Q: What does HSE06 give for the Mn interstitial (Mnᵢ) in silicon (global-minimum configuration found for each charge state) (remark: a charge isn't stable at this strain)?
A: The transition level above the valence band top at +2% biaxial strain in the (001) plane in the most favourable orientation (+1/0) is 0.835 eV.

Q: What does LDA give for oxygen-deficient Ga-doped rutile TiO₂ (2 Ti-site Ga and 1 O vacancy in 8 f.u.) (single-domain (101) thin film coherent with RuO₂, at 0 K and constant strain, energetically preferred among sampled configurations, P1 structure, axes of the rutile parent cell) (remark: the same calculation in r2SCAN+rVV10 missed its lab check; for one orientation of the dopants; undoped rutile TiO2 comes out much too soft)?
A: The lowest principal static permittivity is 47.9, the middle principal static permittivity is 71.3 and the highest principal static permittivity is 112.

Task: estimate the PBEsol result for rutile TiO2 ((111) film clamped to the lattice of RuO2, space group Cm, the ideal rutile cell's axes a ≤ b) (remark: the same calculation in PBEsol on the r2SCAN+rVV10 structure missed its lab check; its symmetry isn't settled).
Answer: optical permittivity along a 7.19, optical permittivity along b 7.19 and optical permittivity along c 8.52

Q: What does r2SCAN+rVV10 give for the polar Pca2₁ phase of Hf₀.₅Zr₀.₅O₂ with 6.25 cat.% Y and 6.25 cat.% Ta (cell and ions relaxed to zero stress, single Hf₁₄Zr₁₄Y₂Ta₂O₆₄ SQS cell) (remark: not checked against measurements)?
A: The lattice constant a is 5.255 Å, the lattice constant b is 5.050 Å and the lattice constant c is 5.073 Å.

Q: What does r2SCAN give for a Si vacancy near the interface of SiO2 on Si0.75Ge0.25(001) strained to Si (3.3 Å into the Si0.75Ge0.25 from interface 2, at a site bonded to 1 Ge + 3 Si, Fermi level at the VBM of Si0.75Ge0.25, against Si) (remark: one site in one model; the defect moves or rebonds away from this site; not checked against measurements)?
A: The formation energy (charge -1) is 2.73 eV.

Task: estimate the DD-r2SCAN result for a vanadium-for-Si substitution in beta-silicon nitride [#176] (total spin moment of 1 μB in the 0 charge state and 2 μB in the -1 charge state).
Answer: mass-weighted displacement ΔQ between the charge states (0/-1) 1.02 amu^½ Å and largest displacement of an atom between the charge states (0/-1) 0.11 Å

Q: What does ωB97X-D3(BJ) give for gaseous Hf(SiHCl2)Cl3?
A: The dipole moment is 1.98 D.

Task: estimate the rev-vdW-DF2 result for AlF₂I* on Al-terminated Al₃Ta(110) (remark: this method missed its lab check).
Answer: adsorption energy (negative if bound) -2.52 eV and formation energy (against Al(s), HF(g), HI(g) and H2(g)) -5.90 eV

Task: estimate the ωB97M-V//ωB97X-D3(BJ) result for the Si(OH)⁺ + H + 2e⁻ channel in electron ionization of gaseous SiH(OH) (remark: not checked against measurements).
Answer: thermochemical threshold energy at 0 K 9.60 eV

Q: What does HSE06 + transition-state theory with r2SCAN prefactors give for hydrogen interstitial defect in amorphous In-Ga-Zn oxide of metal composition In:Ga:Zn = 3:2:1 (sample #8, 174 atoms) (remark: a learned potential made the glass; the activation energy is too high, to judge by measurements)?
A: The log10 of the defect's diffusivity in cm²/s (charge +1, at 100 °C) is -15.7, the log10 of the defect's diffusivity in cm²/s (charge +1, at 200 °C) is -12.7, the log10 of the defect's diffusivity in cm²/s (charge +1, at 300 °C) is -10.9 and the log10 of the defect's diffusivity in cm²/s (charge +1, at 400 °C) is -9.6.

Task: estimate the HSE06 on r2SCAN geometries result for an O atom (neighbours Ga at 1.85 Å (which has 4 O), Ga at 2.12 Å (4 O), In at 2.17 Å (6 O), In at 2.30 Å (6 O); 2.81 Å from the defect) at an O vacancy holding one H (charge -1; as H on metal; the missing O was bonded to 2 Ga and 1 Zn; nearest metals Zn at 1.5 Å, Ga at 1.7 Å, Ga at 2.1 Å, In at 3.3 Å and In at 3.8 Å) in amorphous InGaZnO4 of low density (5.24 g/cm³) (remark: such values missed their lab check; a learned potential made the glass; metals trap two of the electrons, and in HSE06 such forms are almost never as stable as charge +1).
Answer: quadrupole coupling C_Q of ¹⁷O -2.11 MHz and field-gradient asymmetry η 0.49

Q: What does r2SCAN give for rhombohedral InGaZnO₄ (R3m) with Sn substituting for 11.1% of the Zn (1.4×10²¹ dopants per cm³) (Ga/Zn layer-ordered crystal, periodic neutral dopants, pristine r2SCAN cell, no SOC) (remark: not checked against measurements; its carriers just fill a band of the ordered array, and might be free in a random alloy)?
A: The computed change in the band gap on doping (between the host-like band edges) is -0.163 eV.

Task: estimate the r2SCAN with semicore states result for an O atom (bonded to 3 Ga at 1.89 to 1.92 Å) in Ga₂O₃ in the amorphous phase (defect-free, melt-quenched sample 1) (remark: such values missed their lab check; a learned potential made the glass).
Answer: quadrupole coupling C_Q of ¹⁷O 7.28 MHz

Q: What does binary-encounter-Bethe (BEB) theory on Hartree-Fock orbitals with an ωB97M-V threshold give for gaseous OsCp (name: (cyclopentadienyl)osmium) (remark: not checked against measurements; Hartree-Fock's electronic state may differ from DFT's; a structure keeps a stray imaginary mode)?
A: The electron-impact ionization rate coefficient (Maxwellian electrons, kT = 2 eV) is 2.2e-15 m³/s, the electron-impact ionization rate coefficient (Maxwellian electrons, kT = 3 eV) is 9.5e-15 m³/s, the electron-impact ionization rate coefficient (Maxwellian electrons, kT = 5 eV) is 3.9e-14 m³/s and the electron-impact ionization rate coefficient (Maxwellian electrons, kT = 10 eV) is 1.5e-13 m³/s.

Q: What does r2SCAN+rVV10//rev-vdW-DF2 give for the surface reaction Ir(CH₂CHCH₂)₃_ads → Ir(CH₂CHCH₂)₂_ads + CH₂CHCH₂_ads over Ir(211) (remark: the same calculation in rev-vdW-DF2 missed its lab check)?
A: The activation barrier from the adsorbed reactant is 0.23 eV and the energy of the transition state relative to the gas-phase reactant is -6.09 eV.

Q: What does r2SCAN give for the Σ9 (111)/(-1-15)[1-10] asymmetric tilt grain boundary in rock-salt MgO?
A: The radius of the largest interstitial hole, to the nearest nucleus is 3.38 Å.

Q: What does r2SCAN+rVV10//rev-vdW-DF2 give for the surface reaction ZnCl(ads) + H(ads) → Zn(ads) + HCl(ads) on Cu(111) (remark: the same calculation in rev-vdW-DF2 missed its lab check)?
A: The activation barrier from the separately adsorbed reactants is 1.70 eV.

Task: estimate the CCSD(T)//PBE0-D3(BJ) result for the gas-phase reaction [LiMe]2 → 2 LiMe.
Answer: dissociation enthalpy at 298 K 186.0 kJ/mol

Q: What does LDA give for anatase TiO₂ co-doped with 2 La and 1 Mo on Ti sites per 8 formula units (most stable configuration found, cell and ions fully relaxed, P1 symmetry, ideal anatase axes (a ≤ b), single-domain response at fixed strain, T = 0 K) (remark: the same calculation in r2SCAN+rVV10 missed its lab check; the anatase cell is probably only metastable; the anatase cell is partly reconstructed)?
A: The lowest principal static permittivity is 16.5, the middle principal static permittivity is 30.0 and the highest principal static permittivity is 40.1.

Task: estimate the DLPNO-CCSD(T)/CBS//B3LYP-D4 plus ωB97M-V/SMD solvation result for the aqueous cleavage of the B-N bond of B(NH2)(OH)-NHB(NH2)2 (a cluster model of boron nitride) by F⁻ (3 added explicit waters, c(etchant) = 1 mol/L, along the associative path) (remark: this method missed its lab check).
Answer: Gibbs energy of the reactant complex relative to the separated reactants (25 °C) 35.6 kJ/mol, Gibbs energy of the first transition state relative to the separated reactants (B-F forms, 25 °C) 85.5 kJ/mol, Gibbs energy of the first intermediate relative to the separated reactants (adduct, 25 °C) 71.8 kJ/mol, Gibbs energy of the second transition state relative to the separated reactants (H transfer, 25 °C) 94.3 kJ/mol, Gibbs energy of the second intermediate relative to the separated reactants (adduct, 25 °C) 89.9 kJ/mol and Gibbs energy of the third transition state relative to the separated reactants (B-N breaks, 25 °C) 100.6 kJ/mol

Q: What does transition-state theory on optB88-vdW//r2SCAN+rVV10 give for tricarbonyl(1,3-cyclohexadiene)ruthenium adsorbed on a full inhibitor layer of trimethoxy(propyl)silane (bound by Si(nPr)(OMe)3 → SiC6H15O3* + ½ H2; 1.9 per nm²) on bare Ru(0001) (1.57 nm² cell) (remark: not checked against measurements; it binds more strongly between the inhibitors; with estimated vibrations)?
A: The Arrhenius activation energy of molecular desorption (250 °C) is 0.72 eV, the log10 of the rate constant of molecular desorption in s⁻¹ (150 °C) is 9.4, the log10 of the rate constant of molecular desorption in s⁻¹ (250 °C) is 11.1 and the log10 of the rate constant of molecular desorption in s⁻¹ (350 °C) is 12.2.

Task: estimate the RPBE result for a Si dangling bond (backed by two Si and one O) near the interface of HfO2/SiO2 on Si(001) (0.6 Å into the Si from interface 1, the upper (001) face of Si against SiO2, total charge 0, reaction: Si-Cl + H2O → Si-OH + HCl) (remark: one path at one site in one model; the bonds that change differ from those named; not checked against measurements).
Answer: energy of the initial state relative to the neutral passivated site alone and H2O in the gas 2.52 eV, energy of the transition state relative to the neutral passivated site alone and H2O in the gas 3.06 eV and energy of the final state relative to the neutral passivated site alone and H2O in the gas -0.49 eV

Task: estimate the r2SCAN+rVV10 result for HfO₂ in the polar orthorhombic Pca2_1 structure with Mo replacing 12.5% of the cations and 6.25% of the cation sites left empty for charge compensation (stress-free, single Hf₂₆Mo₄O₆₄ special quasirandom structure, collective polarization reversal through the Pbcm intermediate with oxygen crossing the cation planes) (remark: this method missed its lab check; real films switch at far lower fields).
Answer: intrinsic coercive field from the path's steepest slope (forward) 23.7 MV/cm and intrinsic coercive field from the path's steepest slope (backward) 21.8 MV/cm

Task: estimate the HSE06 result for oxygen interstitial close to the amorphous Al₂O₃/amorphous InGa₃Zn₂O₈ interface (0.9 Å into the amorphous InGa3Zn2O8 from interface 2, bonded to 1 Al + 1 In + 1 O at charge +2, bonded to 1 Ga + 1 In + 1 Zn at charge -2) (remark: one site in one model; the defect moves or rebonds away from this site; its depth differs with its charge).
Answer: net spin moment (charge state -2) 0.00 μB, length of the O atom's shortest bond, to Ga (charge state -2) 1.805 Å and intrinsic atomic orbital (IAO) charge of the O atom (charge state -2) -0.92 e

Q: What does r2SCAN give for a S-for-O substitution (S_O) in ferroelectric lithium tantalate?
A: The Bader charge of the S atom (defect charge +4) is 1.15 e, the Bader charge of the S atom (defect charge +2) is -0.09 e and the Bader charge of the S atom (defect charge 0) is -1.13 e.

Q: What does r2SCAN give for Si replacing Al at the coincidence interface between Al₃Sc(111) and Ru(0001) (interfacial solute density of one atom per 0.87 nm², 3:13 surface cells in coincidence at 16.1°, ruthenium layer strained by 2.7% and 2.7%) (remark: this method missed its lab check; an idealized interface, with no sites tried inside the Ru; the conductor would break within itself first)?
A: The Rice-Wang change in the work of separation per solute atom (negative if embrittling) (solute on the Al3Sc fracture surface) is -0.14 eV and the change in the work of separation per area (solute on the Al3Sc fracture surface) is -0.03 J/m².

Task: estimate the HISS result for a Te-for-O substitution (Te_O) in monoclinic hafnium oxide (O site, CN = 4 (Hf), d_avg = 2.20 Å, M = 0 μB (q = +6), 1 μB (q = +5)) (remark: it has rearranged away from the named sites; one charge is never the lowest (negative U); an unsure charge correction; such values missed their lab check).
Answer: vertical emission energy if radiative (electron capture at charge +6) 2.37 eV

Task: estimate the scalar-relativistic r2SCAN result for the isolated neutral O–Pd diatomic system (energetically lowest electronic state obtained).
Answer: highest occupied orbital energy (0.5 Å apart) -5.13 eV, highest occupied orbital energy (0.6 Å apart) -5.36 eV, highest occupied orbital energy (0.7 Å apart) -5.17 eV, highest occupied orbital energy (0.8 Å apart) -5.07 eV, highest occupied orbital energy (0.9 Å apart) -5.02 eV and highest occupied orbital energy (1 Å apart) -4.87 eV

Q: What does r2SCAN+rVV10 give for a freestanding (001)-oriented tetragonal Hf₀.₅Zr₀.₅O₂ (P42/nmc) thin film with a thickness of 6 cation layers (indexed on a 3.6 × 3.6 × 5.2 Å cell, Hf and Zr in alternate planes, at +1.5% biaxial strain, bare, held to its symmetry) (remark: not checked against measurements; keeps its phase only while its symmetry is held)?
A: The mean cation Bader charge in cation layer 1 (counted from the surface, mean of both faces) is 2.60 e, the mean cation Bader charge in cation layer 2 (counted from the surface, mean of both faces) is 2.67 e and the mean cation Bader charge in cation layer 3 (counted from the surface, mean of both faces) is 2.67 e.

Task: estimate the r2SCAN+rVV10 result for tetragonal (P42/nmc) ZrO2 with Y on 6.25% of the cation sites, compensating vacancies on 1.56% of the O sites and uncompensated vacancies on 3.12% of the O sites (stress-free, one quasi-random Zr30Y2O61 cell) (remark: not checked against measurements).
Answer: Hill bulk modulus 192 GPa and Hill shear modulus 71 GPa

Task: estimate the r2SCAN+rVV10 result for a shorted capacitor of polar (Pca21) Hf0.5Zr0.5O2 (001) between RuAl(110) electrodes (8 cation planes thick, ordered alloy, CsCl-type RuAl strained to fit the film, abrupt single-domain model, polarization counted from cubic fluorite, polarized from bottom to top, with one O vacancy in the outermost layer at the top interface, one per 79 Å², neutral cell, planes counted from the interface that the polarization points away from) (remark: not checked against measurements).
Answer: mean cation Bader charge in cation plane 1 2.49 e, mean cation Bader charge in cation plane 2 2.67 e, mean cation Bader charge in cation plane 3 2.67 e, mean cation Bader charge in cation plane 4 2.67 e, mean cation Bader charge in cation plane 5 2.67 e and mean cation Bader charge in cation plane 6 2.67 e

Task: estimate the PBEsol result for the band of the Al-N stretch of NH2 bonded to Al (mixed with the motion of the slab's own bonds; the lower in wavenumber of 2 such; 2 modes per cell) at the reacting site before the step N-H* + MoO2Cl2 → N-MoO2Cl* + HCl on AlN(10-10), with one NH2 on each top Al and one H on each top N (0.9 nm² cell) (remark: not checked against measurements; rough, from few k-points).
Answer: infrared intensity (per cell, summed over both in-plane directions) 2.4 km/mol